Calculated properties

Calculations on Sn substituting for vanadium (8-fold site) in Mn4 Si1 V3 (#166) (1 in 12) with DFT-PBEsol yield a density of electronic states g(E) within roughly 0.4 eV on either side of the Fermi level of 0.648 states/eV per atom, an electron spin polarization in an energy window around E<sub>F</sub> of -35.77 %, a total spin moment per cell of 4.927 μB and a maximum site-projected spin moment of 0.798 μB.

With PBEsol+SOC, we obtain for a neutral missing Si atom in Pu1 Si2 (#191) (36-atom cell) (remark: not the ground state) a density of electronic states g(E) within roughly 0.4 eV on either side of the Fermi level of 1.703 states/eV per atom, a maximum site-projected spin moment of 4.329 μB and a maximum absolute site-resolved orbital moment m<sub>orb</sub> of 2.459 μB.

With r²SCAN+SOC, we obtain for Al1 C2 Ta2 Zr3 (#156) a density of electronic states g(E) within roughly 0.4 eV on either side of the Fermi level of 0.583 states/eV per atom.

Calculations on Ge substituting for Sn (next to 4 Sn) in ordered Si<sub>0.5</sub>Sn<sub>0.5</sub> (#119) (20% Ge) with r²SCAN+D3(BJ)-ATM yield a density of electronic states g(E) within roughly 0.4 eV on either side of the Fermi level of 0.036 states/eV per atom.

Calculations on Ta substituting for Sc in Ga1 Ni1 Pd1 Sc1 (#216) (1 in 8) with WC yield a density of electronic states g(E) within roughly 0.4 eV on either side of the Fermi level of 0.598 states/eV per atom.

Calculations on a neutral missing Ba atom in Al2 Ba1 Mg1 Si1 (#44) (25-atom cell) with DFT-r2SCAN yield a density of electronic states g(E) within roughly 0.4 eV on either side of the Fermi level of 0.272 states/eV per atom.

With SG4, we obtain for Cu1 Mg3 Y2 (#194) a density of electronic states g(E) within roughly 0.4 eV on either side of the Fermi level of 1.063 states/eV per atom.

Calculations on Sn substituting for Ni in Mg1 Ni2 O4 (#63) (1 in 12) with DFT-r2SCAN yield a density of electronic states g(E) within roughly 0.4 eV on either side of the Fermi level of 0.185 states/eV per atom, an electron spin polarization in an energy window around E<sub>F</sub> of 93.81 %, a total spin moment per cell of 12 μB and a maximum site-projected spin moment of 1.214 μB.

Calculations on a neutral Nb antisite on the Ti site (site 1 of 2) in Nb1 Ru6 Ta2 Ti3 (#139) (24-atom cell) with DFT-PBEsol yield a density of electronic states g(E) within roughly 0.4 eV on either side of the Fermi level of 1.129 states/eV per atom.

Calculations on Nb2 Pd9 Zn1 (#123) with BEEF-vdW (remark: doubtful: the average over energy may be far from the value at the Fermi level itself, and can even change the other way) yield a density of electronic states g(E) within roughly 0.4 eV on either side of the Fermi level of 0.647 states/eV per atom.

With DFT-PBEsol, we obtain for Cr substituting for Ti in Rh3 Ti1 (#221) (1 in 8) a density of electronic states g(E) within roughly 0.4 eV on either side of the Fermi level of 0.842 states/eV per atom.

Calculations on the neutral Si self-interstitial in Al3 Co3 Si1 (#166) (28-atom cell) with DFT-PBEsol yield a density of electronic states g(E) within roughly 0.4 eV on either side of the Fermi level of 0.581 states/eV per atom and a maximum site-projected spin moment of 0.000 μB.

Calculations on Pb substituting for Ti in cubic TiAl<sub>3</sub> (1 in 8) with r²SCAN+SOC yield a density of electronic states g(E) within roughly 0.4 eV on either side of the Fermi level of 0.516 states/eV per atom.

Calculations on Mn substituting for Ni in Mg1 N1 Ni1 Rh2 (#123) (1 in 6) with vdW-DF2 yield a density of electronic states g(E) within roughly 0.4 eV on either side of the Fermi level of 0.707 states/eV per atom, an electron spin polarization in an energy window around E<sub>F</sub> of 1.67 %, a total spin moment per cell of 2.145 μB and a maximum site-projected spin moment of 2.325 μB.

Calculations on Bi substituting for Ge in As2 Ge1 La4 (#122) (1 in 4) with r²SCAN+SOC yield a density of electronic states g(E) within roughly 0.4 eV on either side of the Fermi level of 0.795 states/eV per atom.

With DFT-HSE06, we obtain for Ca1 Cu2 P2 (#139) a density of electronic states g(E) within roughly 0.4 eV on either side of the Fermi level of 0.156 states/eV per atom.

With DFT-PBEsol, we obtain for a neutral Sn vacancy (site 2 of 5) in Au4AgCu2Sn5 (P3m1) (36-atom cell) a density of electronic states g(E) within roughly 0.4 eV on either side of the Fermi level of 0.380 states/eV per atom.

Calculations on Y3PtPd2Sn3 (P31m) with HSEsol yield a density of electronic states g(E) within roughly 0.4 eV on either side of the Fermi level of 0.296 states/eV per atom.

With DFT (LDA), we obtain for C1 S2 Se1 Y4 (#10) a density of electronic states g(E) within roughly 0.4 eV on either side of the Fermi level of 0.288 states/eV per atom.

With rVV10, we obtain for Bi substituting for Mo (site 2 of 2) in Mo2 Se8 V1 W1 (#156) (1 in 6) a density of electronic states g(E) within roughly 0.4 eV on either side of the Fermi level of 0.275 states/eV per atom, an electron spin polarization in an energy window around E<sub>F</sub> of -16.26 %, a total spin moment per cell of 2.762 μB and a maximum site-projected spin moment of 0.941 μB.

With DFT-PBEsol, we obtain for Lu substituting for Sn in Sn3 Ti5 (#193) (1 in 12) a density of electronic states g(E) within roughly 0.4 eV on either side of the Fermi level of 0.989 states/eV per atom.

With mBEEF, we obtain for Br substituting for Cl in Bi2 Cl1 Eu1 O4 (#123) (1 in 4) a density of electronic states g(E) within roughly 0.4 eV on either side of the Fermi level of 0.217 states/eV per atom, an electron spin polarization in an energy window around E<sub>F</sub> of 98.38 %, a total spin moment per cell of 24 μB and a maximum site-projected spin moment of 6.089 μB.

With AM05, we obtain for MnFeCo2 (I-4m2) a density of electronic states g(E) within roughly 0.4 eV on either side of the Fermi level of 1.714 states/eV per atom, an electron spin polarization in an energy window around E<sub>F</sub> of 10.08 % and a maximum site-projected spin moment of 1.004 μB.

With r²SCAN+D4, we obtain for a neutral Ag antisite on the Ca site in Ag2 Ca1 (#74) (24-atom cell) a density of electronic states g(E) within roughly 0.4 eV on either side of the Fermi level of 0.362 states/eV per atom.